Calculations on Zn on Ga's site next to Zn on Ga's site in wurtzite GaN (P63mc) (charge -1, spin 1/2, about Cs symmetry, nucleus: Ga with 4 N at 1.92 to 1.95 Å, 3.7 Å from the atom with the most spin, mean of 2 alike) with r2SCAN on HSE06 geometries yield an e²qQ/h for ⁶⁹Ga of -6.48 MHz and a Voronoi spin population of the atom of -0.002 electrons. With DFT (PBEsol), we obtain for a single Si adatom on Rh(110) (remark: not checked against measurements) an energy of adsorption from the free atom (negative for stable adsorption) of -7.071 eV. With optB88-vdW//rev-vdW-DF2, we obtain for AlCl3 on Cl-precovered (8.8 nm⁻²) Al-terminated γ-TiAl(110) (surface cell area 1.37 nm²) (remark: the same calculation in rev-vdW-DF2 missed its lab check on clean surfaces; the surface itself rearranges; the layer rearranges into a higher form than its reference, and a lower one may exist; an adsorbed state may be short-lived; the layer has a lower arrangement that the search missed; the search may have missed a lower arrangement of the layer; may include a further rebuilding of the surface; the layer is metastable) an adsorption energy, with more negative values meaning stronger binding of -0.61 eV and an adsorption energy difference from the bare surface (positive if weaker) of 1.39 eV. With DFT (r2SCAN), we obtain for an O vacancy with added H near the interface of amorphous HfO2 on amorphous SiO2 (2.0 Å into the amorphous HfO2 from interface 1) (remark: one site in one model; includes a wider rearrangement of the stack; not checked against measurements) a detachment energy of hydrogen as a free atom, with the charge state staying at -1 of 2.80 eV, a detachment energy of hydrogen as a free atom, with the charge state staying at -2 of 2.62 eV and an energy required to remove the H atom to a free atom, with the Fermi level at the CBM of amorphous HfO2 of 2.97 eV. With B3LYP-D4/C-PCM, we obtain for the third intermediate in the aqueous cleavage of the Si-O bond of Si(OSi(OH)3)F2-OSi(OH)3 (a cluster model of SiO2) by water (helped by H3PO4) (3 further explicit waters, etchant at 1 mol/L, associative path; at this point: adduct) a distance between the central Si and the leaving O of 1.934 angstrom. With r2SCAN+rVV10, we obtain for the reaction F(g) → F(surface) on initially bare W(100), after adsorbing 2.5 F per nm² (0.80 nm² cell) (remark: this method missed its lab check; r2SCAN+rVV10's magnetism here may be an artefact) a mean energy change of the reaction on going from zero to this coverage of -5.64 eV. Calculations on the gas-phase oxidative addition Rh(acac)(cod) + CH3CH2I → Rh(C2H5)(acac)(cod)I (acac: acetylacetonate, cod: 1,5-cyclooctadiene) with ωB97X-D3(BJ) yield a molar activation entropy from infinitely separated reactants along the singlet reaction path at 1 bar and 298 K of -181.6 J/(mol K) and a zero-point energy correction to the activation enthalpy from separated reactants (singlet pathway) of -1.0 kJ mol⁻¹. Calculations on the S–Na complex (S_O–Na_i) in alpha-quartz SiO2 (charge 0, spin 1/2, about C1 symmetry, nucleus: S with 2 Si at 2.06 to 2.24 Å and 1 Na at 2.69 Å, part of the defect, 2.24 Å from the atom with the most spin) with hybrid DFT (HSE06) yield a C_Q(³³S) of -19.4 MHz, an EFG asymmetry (V_xx − V_yy)/V_zz of 0.69, a Voronoi spin population of the atom of 0.027 electrons, an atomic s spin population ρ_s (PAW sphere) of 0.003 electrons, a local p-channel spin population (PAW-sphere projection) of 0.016 electrons and a N_d↑ − N_d↓ in the atom's PAW sphere of 0.001 electrons. With PW6B95-D3(BJ)//ωB97X-D3(BJ), we obtain for Ir(Me-amd)(CO) + CH4 → IrH(Me-amd)(CH3)(CO) (oxidative addition, gas phase) (Me-amd: N,N'-dimethylacetamidinate) (remark: the same calculation in ωB97M-V missed its lab check on transition metals' reaction enthalpies) an enthalpy change of the reaction at 298 K of -82.7 kJ mol⁻¹. With r2SCAN ΔSCF on HSE06 geometries, we obtain for a Zr atom (bonded to 6 O at 2.04 to 2.30 Å and 1 Si at 2.76 Å; 2.1 Å from the defect's centre; 1.3 Å into the orthorhombic Hf0.5Zr0.5O2 from the interface) at an O vacancy (charge -2; 0.4 Å into the orthorhombic Hf0.5Zr0.5O2 from the interface) in a stack of orthorhombic Hf0.5Zr0.5O2(100) on amorphous SiO2 (remark: atoms' shifts narrowly missed their lab check; one small model of the interface; the alloy is an ordered stand-in) a Zr 3d core-level binding-energy shift relative to the mean line inside the defect-free orthorhombic Hf0.5Zr0.5O2 of -1.62 eV. Calculations on amorphous NbN with one Nb atom replaced by In (averaged over sites) with RPBE on r2SCAN geometries (remark: not checked against measurements; a learned potential made the glass; some hops differ from the host atom's; some hops end in hardly any well; sites were chosen for an easy hop of the host's atom) yield an E_a(vacancy hop) − E_a(Nb self-hop), from barrier difference minus vacancy binding of -1.36 eV. Calculations on TiN(553) (Fm-3m) (Ti-terminated (111) terraces with unreconstructed steps, runner-up edge termination in PBEsol at μ halfway between the pure-element limits, least-coordinated atom Ti with 2 neighbours, N-poor by 0.33 atoms per period relative to bulk plus terraces) with r2SCAN+rVV10 on rescaled PBEsol geometries (remark: not checked against measurements; run without spin, though a magnetic state lies lower) yield a surface energy σ (chemical potentials midway between the pure elements' limits) of 4.63 J m⁻². Calculations on a Pt atom occupying a Si lattice site (PtSi) in 3C-SiC (F-43m) (ground-state structure at each charge state q) with hybrid DFT (HSE06) (remark: the spin is unsure; not checked against measurements) yield a (0/-) level relative to the valence band maximum of 1.76 eV, a dε(0/-1)/dP, referenced to the VBM of 6 meV/GPa and a pressure coefficient of the (0/-1) transition level relative to the conduction band, as depth below the CBM of -8 meV/GPa. Calculations on the protonolysis reaction HfI4 + (CH3)2NNH2 → Hf(CH3N(CH3)NH)I3 + HI in the gas phase with transition-state theory with Eckart tunneling on ωB97M-V//ωB97X-D3(BJ) (remark: this method missed its lab check on rates) yield a base-10 logarithm of the high-pressure-limit probability of reaction per collision at 100 °C of -6.3, a base-10 logarithm of the high-pressure-limit probability of reaction per collision at 200 °C of -6.2, a base-10 logarithm of the high-pressure-limit probability of reaction per collision at 300 °C of -6.2 and a base-10 logarithm of the high-pressure-limit probability of reaction per collision at 400 °C of -6.1. With HSE06 on r2SCAN+rVV10 geometries, we obtain for Er-doped monoclinic HfO2 (P21/c) with Er on 6.25% of cation sites and charge-compensating vacancies on 1.56% of O sites (coherent with the (111) plane of the polar phase at 0% biaxial strain, in its own most stable orientation, one SQS supercell (Hf30Er2O63)) (remark: not checked against measurements; the monoclinic phase is strongly distorted) a relative energy with respect to the ferroelectric Pca2_1 film of 8.5 meV per formula unit. Calculations on the aqueous-phase conversion of [Mo(H2O)6]³⁺ to [Mo(C2H4NO2)(H2O)4]²⁺ by uptake of C2H4NO2⁻ and loss of 2 H2O (ligand, in any protonation state: glycinate) with ωB97M-V/C-PCM//B3LYP-D4 with no outer waters (remark: the same calculation in ωB97M-V/SMD missed its lab check) yield a log K for binding at 25 °C of 30.0. Calculations on an In atom (bonded to 6 O at 2.10 to 2.28 Å) in a-In–Ga–Zn–O with cation ratio In:Ga:Zn = 3:1:1 (quenched, defect-free, sample ID 7) with LAK on r2SCAN geometries (remark: such values missed their lab check, which had only other elements; a learned potential made the glass) yield a quadrupole coupling constant C_Q of ¹¹⁵In of 184 MHz. With DFT (PBEsol), we obtain for rutile TiO2 with 1 Er_Ti and 1 H_i per 16-f.u. cell (most stable of the configurations considered, sp. gr. P1, a ≤ b (ideal rutile axes), single domain at 0 K, cell fixed at its stress-free shape and volume) (remark: the same calculation in r2SCAN+rVV10 missed its lab check; the rutile cell can't hold a distortion that may lower it; seems to include a switch that may be irreversible; the cell is polar, so this may be a frozen ferroelectric's response; undoped rutile TiO2 comes out much too soft) a relative permittivity ε_r in the c direction from the D–E chord between ±1 MV/cm of 336, a field-induced polarization at 1 MV/cm along c (stiffer field polarity) of 18.15 μC/cm2, a U_stored (1 MV/cm, E ∥ c, stiffer polarity) of 7.68 J/cm³, a P_ind (1 MV/cm, c axis, softer polarity) of 41.22 μC/cm2 and a volumetric energy density stored on charging to 1 MV/cm along c with the softer bias polarity of 14.87 J/cm³. With r2SCAN on HSE06 geometries, we obtain for the Ge–vacancy complex (GeC–VC) in cubic diamond (C) (charge 0, spin 1, about D3d symmetry, nucleus: C with 4 C at 1.54 to 1.56 Å, 2.46 Å from the atom with the most spin, mean of 6 alike) (remark: in a test radical the isotropic part was over 25% off the all-electron value) a ¹³C Fermi contact term a of 5.77 MHz and a dipolar ¹³C hyperfine coupling constant T (A∥ = a_iso + 2T) of 1.23 MHz. Calculations on H_O in a-InWO (In:W = 14:1) (averaged over sites) with DD-PBE0 + transition-state theory with r2SCAN prefactors (remark: a learned potential made the glass; not checked against measurements; only 6 of 12 sites gave a value; in r2SCAN it would probably ionise first at most sites) yield a log10 of the hop rate (s⁻¹) for the lowest-barrier jump of metal-bound H to form a hydroxyl, charge state +1, 100 °C of -4.0, a log10 of the hop rate (s⁻¹) for the lowest-barrier jump of metal-bound H to form a hydroxyl, charge state +1, 250 °C of 0.8 and a log10 of the hop rate (s⁻¹) for the lowest-barrier jump of metal-bound H to form a hydroxyl, charge state +1, 400 °C of 3.6. Calculations on diffusion of the pair of substitutional B and a vacancy on Si sites along the (114)[1-10] symmetric tilt grain boundary in C11b WSi2 with DFT (PBEsol) (remark: not checked against measurements) yield a migration barrier E_m, [1-10] direction of 1.26 eV, a migration barrier E_m, [22-1] direction of 2.63 eV, a minimum migration barrier over directions, relative to the bulk value of 0.57 eV and a migration barrier in the easiest direction minus the bulk's, plus the segregation energy of -2.42 eV. Calculations on Ni on Ti's site in rutile TiO2 (P42/mnm) (charge +1, spin 1/2, about C1 symmetry, nucleus: O with 1 Ni at 1.85 Å and 2 Ti at 2.19 to 2.24 Å, with the most spin) with DD-PBE0 on HSE06 geometries (remark: this charge is never the stable one; the ground state is unsure) yield an a_iso(¹⁷O) of -41.8 MHz, an anisotropic ¹⁷O hyperfine coupling constant b (A∥ = a + 2b) of -121 MHz, a ¹⁷O quadrupole coupling constant of -10.3 MHz and a Voronoi spin population of the atom of 0.827 electrons. Calculations on the reactant complex of the gas-phase ligand exchange Ir(Me-amd)(CO)2 + Zn(C2H5)2 → Ir(C2H5)(CO)2 + Zn(Me-amd)(C2H5) (singlet; Me-amd: N,N'-dimethylacetamidinate) with PW6B95-D3(BJ)//ωB97X-D3(BJ) (remark: not checked against measurements) yield a ΔH(298 K) relative to separated reactants of -45.5 kJ mol⁻¹. With DFT (r2SCAN), we obtain for a Zr atom occupying an Y lattice site (ZrY) in cubic Y2O3 (Ia-3) (charge -1, on the Y site with 6 O at 2.25 to 2.33 Å, atom: O with 3 Y at 2.19 to 2.28 Å and 1 Zr at 2.74 Å, 2.7 Å from the defect) a net Bader charge on O in the ground state of -1.45 e and a shift in the QTAIM atomic charge of O from its value in the defect-free crystal of 0.02 e.